Calculated properties

Formula	Symmetry	System	Functional	Remark	Result
Th diffusion along the coincidence interface of Ir(111) with two sheets of graphene	-	matched at 13:16 surface cells, rotated by 13.9°, graphene strained by -0.5% and -0.5%	RPBE+D4	the same calculation in r2SCAN missed its lab check; an idealized interface; its electronic state is unsure; its dispersion energy is unsure	total activation energy for diffusion along [-101] 4.00 eV; total activation energy for diffusion along [1-21] 4.00 eV; activation energy in the easiest direction minus the bulk value -0.07 eV; difference between grain-boundary and bulk activation energies plus segregation energy (lowest-barrier direction) -4.68 eV
reaction Ru(Me-amd)2* → Ru(CH3NC(CH3)NCH2)(Me-amd)* + H* on Al/Ru-terminated RuAl(110)	-	Me-amd: N,N'-dimethylacetamidinate	RPBE//rev-vdW-DF2	-	forward activation barrier from the adsorbed reactant 0.69 eV
B diffusion along the coincidence interface of Cu(111) with N-terminated TiN(111)	-	matched at 4:3 surface cells, rotated by 30°, TiN strained by -2.4% and -2.4%	RPBE	the same calculation in r2SCAN missed its lab check; an idealized interface	total activation energy for diffusion along [-101] 0.82 eV; total activation energy for diffusion along [1-21] 0.82 eV; activation energy in the easiest direction minus the bulk value -0.06 eV; difference between grain-boundary and bulk activation energies plus segregation energy (lowest-barrier direction) -1.47 eV
a-Ga2O3	-	Ga atom (bonded to 4 O at 1.80 to 1.95 Å), defect-free, quenched sample 8	r2SCAN with semicore states	such values missed their lab check; a learned potential made the glass	⁷¹Ga C_Q 26.2 MHz
α-Al2O3	R-3c	C on O's site next to Hf on Al's site, charge +1, atom: C with 1 O at 1.73 Å, 3 Al at 1.97 to 2.01 Å and 1 Hf at 2.17 Å, part of the defect	r2SCAN ΔSCF	such values missed their lab check; less sure, as charge may have moved towards the hole	C 1s core-level binding energy shift relative to substitutional C on the Al site in charge state +1 -8.46 eV; final-state relaxation contribution to the C 1s BE shift (reference: C on the Al sublattice at charge +1) -0.67 eV
anatase TiO2 (I41/amd) doped with Ta on 6.25% of the Ti sites (1.8×10²¹ cm⁻³)	-	periodic array of neutral dopants, at the undoped r2SCAN lattice, no spin-orbit coupling	r2SCAN	not checked against measurements	change in VBM energy due to doping, with the host atom cores as reference -0.117 eV; spectral weight retained by the valence band edge 99 %; VBM weight on Ta 0.2 %; doping-induced conduction band edge shift (aligned at the host cores) 0.023 eV; band-unfolding weight of the CBM state 99 %; CBM weight on Ta 3.2 %
non-crystalline Ga-Zn oxide of metal composition Ga:Zn = 5:1	-	O atom (bonded to 2 Ga and 1 Zn; 3.04 Å from the defect) at an O vacancy holding two H (charge +2; as one H on metal and a hydroxyl; the missing O was bonded to 3 Ga; nearest metals Ga at 1.8 Å, Ga at 2.0 Å, Ga at 2.2 Å, Ga at 3.1 Å and Zn at 3.6 Å)	HSE06 on r2SCAN geometries	such values missed their lab check; a learned potential made the glass	¹⁷O quadrupole coupling C_Q (eQV_zz/h) 6.24 MHz
the reaction AlHI2* → AlI2* + H* on Al-terminated D023-ZrAl3(110)	-	-	r2SCAN+rVV10//rev-vdW-DF2	the same calculation in rev-vdW-DF2 missed its lab check	forward activation barrier from the adsorbed reactant 0.38 eV; transition-state energy referenced to the vapour-phase reactant -2.37 eV
Ge4S3Se	No. 2	Pd_Ge defect, an ordered alloy, on the 2i site with 2 S + 1 Se neighbours at a mean 2.48 Å	DD-RSH-CAM	-	zero-phonon line for hole capture in charge state -2 1.00 eV; dFC (hole capture, initial charge state -2) 0.54 eV; average vibrational quantum for hole capture by a center of charge -2 18 meV; S (Huang–Rhys, lower bound) for h⁺ capture at q = -2 30.6; classical hole capture barrier from the configuration coordinate diagram (initial charge -2) 0.10 eV; vertical emission energy for radiative hole capture by the -2 state 0.47 eV
5-atom zinc nucleus on the clean TaC(100) surface	-	unreacted with the surface	r2SCAN+rVV10	this method missed its lab check; a larger cell may hold a lower, longer shape	energy change on going from the flat-lying to the heaped or upright form -0.19 eV
a free-standing (112) film of 8 cation layers cut from tetragonal (P42/nmc) Hf0.5Zr0.5O2	-	indexed on a 3.6 × 3.6 × 5.2 Å cell, Hf and Zr in alternate planes, with 1 × (O replaced by 2 Cl) on each face per 37 Å² cell	r2SCAN+rVV10	not checked against measurements; it may have no barrier to the lower form; rough, as the bare film leaves this phase; only metastable	reaction energy ΔEr of the pristine film with HCl, releasing H2O, per O replaced by 2 Cl (negative if favourable) -2.461 eV
wurtzite OZn	No. 186	Cu_Zn–S_O pair, charge +1, spin 1, about Cs symmetry, nucleus: Zn with 3 O at 1.94 to 1.95 Å and 1 S at 2.29 Å, 3.72 Å from the atom with the most spin, mean of 2 alike	DD-PBE0 on HSE06 geometries	-	CQ(⁶⁷Zn) 18.1 MHz; N↑ − N↓ in the atom's Voronoi cell 0.011 electrons
WC	P-6m2	free-standing 3.03 nm thick (10-10) film, 24 atomic layers, unlike faces with the top one C-terminated, 300 K, current along [0001], by projection on atomic spheres	r2SCAN	magnetic here, unlike the bulk, perhaps spuriously; functionals differ widely on its moments; another spin state competes	fraction of the ballistic conductance carried by layer 1 from the top (C) 5.0 %; fraction of the ballistic conductance carried by layer 2 from the top (W) 6.9 %; fraction of the ballistic conductance carried by layer 3 from the top (C) 1.3 %; fraction of the ballistic conductance carried by layer 4 from the top (W) 5.0 %; fraction of the ballistic conductance carried by layer 5 from the top (C) 0.8 %; fraction of the ballistic conductance carried by layer 6 from the top (W) 4.5 %
gaseous TiH(iPr)3	-	name: hydridotriisopropyltitanium	binary-encounter-Bethe (BEB) theory on Hartree-Fock orbitals with an ωB97M-V threshold	not checked against measurements	electron-impact TICS at 70 eV 28.6 Å²; electron-impact TICS at 100 eV 27.8 Å²; electron-impact TICS at 200 eV 22.0 Å²; electron-impact TICS at 500 eV 12.9 Å²; electron-impact TICS at 1000 eV 7.79 Å²
TaBr5 adsorbed on Si-terminated TaSi2(10-12) precovered with 6.5 CH3 per nm²	-	1.53 nm² cell	optB88-vdW//rev-vdW-DF2	the same calculation in rev-vdW-DF2 missed its lab check on clean surfaces; the surface itself rearranges; an adsorbed state may be short-lived; the clean surface was searched harder than the layer; it binds differently on the clean surface	change in adsorbate binding energy from the clean surface (positive = weakened, negative = strengthened) 1.09 eV
elementary step N2H4* + * → NH2NH* + H* on Rh(100)	-	-	optB88-vdW//rev-vdW-DF2	not checked against measurements	ΔE_rxn (species adsorbed separately) -0.36 eV
surface step MoBr4* + H* → MoBr3* + HBr* on the Mo/Si-terminated (110) surface of tetragonal MoSi2	-	-	RPBE//rev-vdW-DF2	this method puts whole depositions too far uphill	ΔE_rxn (species adsorbed separately) 1.39 eV
α-cristobalite SiO2(101) with 4.9 single silanols per nm²	-	gain peak (mostly the O-H stretch of hydrogen-bonded OH bonded to Si) in the infrared difference spectrum (after less before, reacting groups only, field normal to the surface, 20 cm-1 line width) of the step O-SiMe3* + AlMe2(OiPr) → O-AlMe(OiPr)* + SiMe4 (earlier: SiMe3(NMe2) binds at O-H and loses NMe2 as HNMe2), 1.6 nm² cell	r2SCAN+rVV10	such values missed their lab check in r2SCAN+rVV10; the product may have lower forms	harmonic frequency 2879 cm^-1
the aqueous cleavage of the Si-O bond of Si(OH)-O at a bridgehead of the cage Si(OSiH2O)3SiH (a cluster model of SiO2) by water (helped by H3PO4)	-	3 further explicit waters, etchant at 1 mol/L, associative path	PBE0-D3(BJ)/SMD//B3LYP-D4	this method missed its lab check	Gibbs free energy of association of the separated reactants into the reactant complex at 25 °C 19.0 kJ/mol; free energy of TS1 (Si–O formation with H transfer) relative to the isolated reactants at 25 °C 81.9 kJ/mol; Gibbs free energy of the intermediate (adduct) relative to the separated reactants at 25 °C 83.2 kJ/mol; ΔG(separated reactants → TS2) for Si–O bond cleavage with transfer of hydrogen at 25 °C 83.6 kJ/mol; relative free energy of the product complex (PC) at 25 °C, with the sum of the isolated reactants set to zero 20.7 kJ/mol
fluorinated MgO(111), with 13.1 F per nm²	-	reaction Mg* + 2 F* + 2 Al(CH3)3(g) → Mg vacancy + Mg(CH3)2(g) + 2 AlF(CH3)2(g) at a top Mg atom (originally bonded to 3 O and 3 F), 1.22 nm² cell	r2SCAN+rVV10	this method missed its lab check on which materials etch	ΔE_overall per atom removed 7.08 eV
P-for-Si substitution at a Si dangling bond with three N back-bonds near the interface of Si3N4 on polar GaN surfaces	-	5.1 Å into the amorphous Si3N4 from interface 2, the N face, (000-1), of GaN against Si3N4	HSE06	one site in one model; the defect moves or rebonds away from this site; this method missed its lab check	thermodynamic charge-state transition energy (+2/0) from the valence band top of GaN 1.05 eV
β-N4Si3	-	Y_Si defect, in the growth that favours it most, with chemical potentials relative to the elements of -3.21 eV for Y and -1.6 eV for Si	r2SCAN with HSE06 band edges	not converged with the cell's size; not checked against measurements	defect formation energy at the valence band maximum (q = -2) 12.09 eV
non-crystalline In-Zn oxide of metal composition In:Zn = 1:2	-	Zn atom (with a share of the trapped electrons; neighbours O at 1.95, 1.96 and 2.01 Å; nearest metal In at 2.65 Å; 2.09 Å from the defect) at an O vacancy (charge 0; the missing O was bonded to 2 In and 2 Zn; nearest metals In at 1.7 Å, Zn at 2.1 Å, Zn at 2.4 Å, In at 2.6 Å and Zn at 3.2 Å)	r2SCAN	not checked against measurements; a learned potential made the glass; it may ionize in a larger cell; with the core hole its sign may differ	Zn 1s XPS binding energy shift (initial-state approximation) referenced to the mean of all Zn sites in the defect-free film 0.51 eV; Zn 1s binding energy shift in the initial-state approximation, relative to the same atom without the defect 0.49 eV
monoclinic HfO2	-	C_O–La_Hf pair, in its lowest form at each charge	r2SCAN	the supercell may bias an open shell's anisotropy; not checked against measurements	lowest of the three principal elastic dipole components, charge -2, Fermi level pinned to the VBM (positive = lattice dilation) 21.2 eV; median eigenvalue of Pij for q = -2 and EF = Ev (positive = lattice expansion) 27.6 eV; highest principal component of the elastic dipole tensor, P_max (charge state -2, Fermi level at the valence band maximum, positive for expansion of the host) 35.2 eV
surface step C2H5* + O* → C2H4* + OH* on the (100) face of iridium	-	-	r2SCAN+rVV10//rev-vdW-DF2	the same calculation in rev-vdW-DF2 missed its lab check; a lower path, on which other bonds change too, may exist	Ea relative to separately adsorbed reactants 0.70 eV
indium gallium zinc oxide InGaZnO4	No. 10	Al_Ga–Li_Zn pair, with its cations ordered, net spin 1 μB at charge 0 and 0 μB at charge -1	HSE06	the pair isn't bound at some charges; the carrier changes its orbital on the way; from an extrapolated curve; such barriers missed their lab check, and real ones can be far lower	Marcus activation energy for electron capture by the defect in charge state 0 0.49 eV; classical hole-capture energy barrier from the crossing of the configuration-coordinate curves, initial charge -1 0.05 eV; Marcus-theory energy barrier to hole capture, initial charge -1 0.07 eV
monoclinic ZrO2	P21/c	Ti on Zr's site next to interstitial O, charge -1, spin 1/2, about C1 symmetry, nucleus: O with 2 O at 2.04 to 2.34 Å and 3 Zr at 2.13 to 2.32 Å, part of the defect and with the most spin	PBEsol on HSE06 geometries	this charge is never the stable one	¹⁷O hyperfine coupling (Axx + Ayy + Azz)/3 -37.8 MHz; axial component of the ¹⁷O hyperfine tensor, (A∥ − A_iso)/2 -82.2 MHz; ¹⁷O quadrupolar coupling constant CQ -6.88 MHz; N↑ − N↓ in the atom's Voronoi cell 0.522 electrons
W(110) surface, no adsorbates or surface termination groups	-	reaction OH* → O* + H* (ligand's decomposition on a metal; following H2O → OH* + H), 1.13 nm² cell	rev-vdW-DF2//r2SCAN+rVV10	not checked against measurements	energy change of the reaction -1.22 eV
Ge(OSiH3)3-SiH3 + CH3C(O)OOH reaction in water (Ge–Si bond oxidation, cluster model of SiGe under native oxide)	-	3 further explicit waters, etchant at 1 mol/L, an alternative to the lowest path found, multistep oxidation	ωB97M-V/C-PCM//B3LYP-D4	this method missed its lab check; ωB97M-V's barriers for Ge and SiGe are far above those from measured etch rates	Gibbs energy of activation at 25 °C taken as the largest increase from the reactants or any preceding minimum 76.0 kJ/mol
reaction NiCp(NO)* → Ni(NO)* + (Cp)* on Ni-terminated δ-Ni2Si(100) (axes b < a < c) precovered with 4.8 I per nm²	-	1.05 nm² cell	r2SCAN+rVV10//rev-vdW-DF2	the same calculation in rev-vdW-DF2 missed its lab check on clean surfaces' barriers; the saddle has no imaginary mode on a rigid slab; the clean surface was searched harder than the layer; it binds differently on the clean surface	ΔΔE_TS (covered − clean, each vs. gas phase) 1.29 eV
zinc-blende AsB	-	Ca_i defect, in the lowest form on its migration path	HSE06	not checked against measurements	relaxation volume ΔV_rel of the +2 charge state, Fermi energy at the valence band edge 28.6 Å³; relaxation volume for q = +2, EF at the CBM 26.5 Å³
substitutional Ga on the Al site near the interface of Al2O3 on GaN(0001)	-	3.1 Å into the amorphous Al2O3 from interface 2, the N face, (000-1), of GaN against Al2O3, at a site bonded to 4 O, Fermi level at the VBM of GaN, against α-Ga and fcc Al	HISS	one site in one model; a hybrid's energy for a metal is a doubtful reference; not checked against measurements	formation energy, charge state 0 3.30 eV